Simulation summary

When an ordered monolayer of the thiol C6H5F9S (R-SH → RS* + ½ H2, R = 1H,1H,2H,2H-perfluorohexyl) on pristine (111) facet of Ir (areal density 2.24 nm⁻², 1-molecule supercell) is calculated with r²SCAN+rVV10 on rev-vdW-DF2 geometries (remark: this kind of calculation missed its lab check; such changes were mostly too negative), the change in work function after coating (Δφ) is -0.46 eV.
When an ordered monolayer of the thiol C8H18S (R-SH → RS* + H*, R = octyl, H* on a surface anion) on alpha-phase Al₂O₃ with a clean exposed (1-102) plane (areal density 4.11 nm⁻², 1-molecule supercell) is calculated with optB88-vdW on rev-vdW-DF2 geometries (remark: this kind of calculation missed its lab check; such changes were mostly too negative), the ΔWF upon coating (vacuum-level offset, band bending not included) is 0.24 eV.
When an ordered monolayer of the thiol C18H38S (R-SH → RS* + ½ H2, R = octadecyl) on pristine (110) facet of Cu (areal density 3.72 nm⁻², 1-molecule supercell) is calculated with BEEF-vdW on rev-vdW-DF2 geometries (remark: this kind of calculation missed its lab check; without the metal adatoms that real thiolates bind; such changes were mostly too negative; a thicker slab binds a little more weakly), the change in work function after coating (Δφ) is -0.52 eV.
When an ordered monolayer of the thiol C11H25NS (R-SH → RS* + H*, R = 11-aminoundecyl, H* on a surface anion) on clean rutile SnO₂(110) slab (areal density 4.66 nm⁻², 2-molecule supercell) is calculated with rev-vdW-DF2 (remark: this kind of calculation missed its lab check; sensitive to the slab's thickness; such changes were mostly too negative; may be far off, as the layer closes the slab's gap), the ΔWF upon coating (vacuum-level offset, band bending not included) is -2.78 eV.
When an ordered monolayer of the phosphonic acid C2H7O3P (R-PO(OH)2 → RPO3H* + ½ H2, R = ethyl) on clean NiAl(110) surface (areal density 4.33 nm⁻², 1-molecule supercell) is calculated with optB88-vdW on rev-vdW-DF2 geometries (remark: this kind of calculation missed its lab check; such changes were mostly too negative; noisy by about 0.05 eV), the change in work function after coating (Δφ) is -1.94 eV.
When an ordered monolayer of the sulfonic acid C8H18O3S (R-SO3H → RSO3* + ½ H2, R = octyl) on bare TiN(100) (3.74 molecules per nm², 1 per cell) is calculated with r²SCAN+rVV10 on rev-vdW-DF2 geometries (remark: this kind of calculation missed its lab check; such changes were mostly too negative), the change in work function after coating (Δφ) is 1.24 eV.
We ran rev-vdW-DF2 on an ordered monolayer of the thiol C6H5F9S (R-SH → RS* + ½ H2, R = 1H,1H,2H,2H-perfluorohexyl) on pristine (111) facet of Rh (areal density 2.68 nm⁻², 1-molecule supercell) (remark: this kind of calculation missed its lab check; such changes were mostly too negative) and found that its change in work function after coating (Δφ) is -0.31 eV.
When an ordered monolayer of the sulfonic acid C18H38O3S (R-SO3H → RSO3* + H*, R = octadecyl, H* on a surface anion) on clean rutile TiO₂(110) slab (areal density 2.61 nm⁻², 1-molecule supercell) is calculated with optB88-vdW on rev-vdW-DF2 geometries (remark: this kind of calculation missed its lab check; sensitive to the slab's thickness; such changes were mostly too negative), the ΔWF upon coating (vacuum-level offset, band bending not included) is -1.05 eV.
We ran r²SCAN+rVV10 on rev-vdW-DF2 geometries on an ordered monolayer of the alcohol C18H38O (R-OH → RO* + H*, R = octadecyl, H* on a surface anion) on bare AlN(10-10) (3.24 molecules per nm², 1 per cell) (remark: this kind of calculation missed its lab check; such changes were mostly too negative) and found that its ΔWF upon coating (vacuum-level offset, band bending not included) is -0.02 eV.
When an ordered monolayer of the thiol C11H22S (R-SH → RS* + ½ H2, R = undec-10-enyl) on pristine (0001) facet of Co (areal density 3.81 nm⁻², 1-molecule supercell) is calculated with BEEF-vdW on rev-vdW-DF2 geometries (remark: this kind of calculation missed its lab check; such changes were mostly too negative), the change in work function after coating (Δφ) is -1.48 eV.
When an ordered monolayer of the phosphonic acid C12H27O3P (R-PO(OH)2 → RPO3H* + ½ H2, R = dodecyl) on pristine (0001) facet of Ti (areal density 3.85 nm⁻², 2-molecule supercell) is calculated with BEEF-vdW on rev-vdW-DF2 geometries (remark: this kind of calculation missed its lab check; r2SCAN+rVV10's magnetism here may be an artefact; such changes were mostly too negative; a packing that reacted further is lower, so the layer may not last; without spin, though the layer may be magnetic), the change in work function after coating (Δφ) is -1.98 eV.
We ran optB88-vdW on rev-vdW-DF2 geometries on an ordered monolayer of the alkyne C6H10 (R-C≡CH → RCC* + ½ H2, R = butyl) on pristine (111) facet of Ag (areal density 4.63 nm⁻², 1-molecule supercell) (remark: this kind of calculation missed its lab check; such changes were mostly too negative; noisy by about 0.05 eV) and found that its change in work function after coating (Δφ) is -1.52 eV.
When an ordered monolayer of the carboxylic acid C7H5F9O2 (R-COOH → RCOO* + H*, R = 1H,1H,2H,2H-perfluorohexyl, H* on a surface anion) on clean GaN(10-10) surface (areal density 3.04 nm⁻², 1-molecule supercell) is calculated with optB88-vdW on rev-vdW-DF2 geometries (remark: this kind of calculation missed its lab check; such changes were mostly too negative), the ΔWF upon coating (vacuum-level offset, band bending not included) is 0.06 eV.
When an ordered monolayer of the phosphonic acid C6H6F9O3P (R-PO(OH)2 → RPO3H* + ½ H2, R = 1H,1H,2H,2H-perfluorohexyl) on clean RuAl(110) surface (areal density 2.28 nm⁻², 2-molecule supercell) is calculated with BEEF-vdW on rev-vdW-DF2 geometries (remark: this kind of calculation missed its lab check; r2SCAN+rVV10's magnetism here may be an artefact; such changes were mostly too negative), the change in work function after coating (Δφ) is -0.09 eV.
We ran optB88-vdW on rev-vdW-DF2 geometries on an ordered monolayer of the carboxylic acid C19H38O2 (R-COOH → RCOO* + ½ H2, R = octadecyl) on pristine (110) facet of Nb (areal density 3.72 nm⁻², 2-molecule supercell) (remark: this kind of calculation missed its lab check; such changes were mostly too negative; noisy by about 0.05 eV; a carboxylate has bent over, and binds through its carbon too) and found that its change in work function after coating (Δφ) is -0.97 eV.
When an ordered monolayer of the carboxylic acid C12H24O3 (R-COOH → RCOO* + ½ H2, R = 11-hydroxyundecyl) on pristine (111) facet of Ni (areal density 5.5 nm⁻², 2-molecule supercell) is calculated with r²SCAN+rVV10 on rev-vdW-DF2 geometries (remark: this kind of calculation missed its lab check; such changes were mostly too negative), the change in work function after coating (Δφ) is -1.56 eV.